PrRuSi (#129), 99Ru nuclear gamma resonance (NGR) spectrum | r2SCAN | Ru isomer shift relative to Ru metal -0.26 mm/s | Ru quadrupole interaction eQV_zz 0.41 mm/s | zz component of the Ru electric-field-gradient tensor in its principal axis system 5.23 ×10²¹ V/m² | EFG asymmetry (Ru) 0.00
Zr₂AgGa₃ (#8) | r2SCAN | elastic tensor component C11 219 GPa | elastic tensor component C12 94.2 GPa | elastic tensor component C13 49.7 GPa | elastic tensor component C22 177 GPa | elastic tensor component C23 118 GPa | elastic tensor component C33 179 GPa